First-principles data

Ca2LaMg9 [R-3m]
functional: r2SCAN
permittivity at 633 nm (ε1): -12
permittivity at 633 nm (ε2): 11

PtSiBi [No. 166]
functional: r²SCAN+rVV10
permittivity at 633 nm (ε1): -4.0
permittivity at 633 nm (ε2): 19

Zr3Cu [Cmcm]
functional: r2SCAN
permittivity at 633 nm (ε1): -4.3
permittivity at 633 nm (ε2): 24

Sr2Pd3PtSb4 [P-4m2]
functional: r2SCAN
permittivity at 633 nm (ε1): -5.6
permittivity at 633 nm (ε2): 8.2

Mg3In4Bi [C2/m]
functional: r2SCAN
permittivity at 633 nm (ε1): -33
permittivity at 633 nm (ε2): 21

ZnAuRhSc [No. 216]
functional: r2SCAN
permittivity at 633 nm (ε1): -3.8
permittivity at 633 nm (ε2): 8.6

LaPt2In2 [I4/mmm]
functional: r2SCAN
permittivity at 633 nm (ε1): -3.1
permittivity at 633 nm (ε2): 8.9

In4AuRh5 [No. 123]
functional: r2SCAN
permittivity at 633 nm (ε1): -0.96
permittivity at 633 nm (ε2): 18

PtNi2Hf [No. 123]
functional: r2SCAN
permittivity at 633 nm (ε1): 17
permittivity at 633 nm (ε2): 38

RuReTa3 [No. 123]
functional: r2SCAN
permittivity at 633 nm (ε1): 5.4
permittivity at 633 nm (ε2): 31

Ba3Pd4In2 [C2/m]
functional: r2SCAN
permittivity at 633 nm (ε1): -3.3
permittivity at 633 nm (ε2): 9.9

PtAu2Sb6 [P-31m]
functional: r²SCAN+rVV10
permittivity at 633 nm (ε1): -9.2
permittivity at 633 nm (ε2): 32

La2B3C2 [No. 65]
functional: r2SCAN
permittivity at 633 nm (ε1): 1.5
permittivity at 633 nm (ε2): 10

antiperovskite Fe3RhN [Pm-3m]
functional: r2SCAN
permittivity at 633 nm (ε1): 5.6
permittivity at 633 nm (ε2): 19

Ra2TlSbO6 [No. 225]
functional: r2SCAN
permittivity at 633 nm (ε1): 4.7
permittivity at 633 nm (ε2): 1.3

RuCoBaAs2 [No. 119]
functional: r2SCAN
permittivity at 633 nm (ε1): 1.9
permittivity at 633 nm (ε2): 14